DFT results

compound; space group; case; functional; total energy with respect to the P63mc-ordered phase [meV/atom]
Ga2TeS; P3m1; P3m1 order with 17% unlike pairs; r²SCAN+D3(BJ); -0.048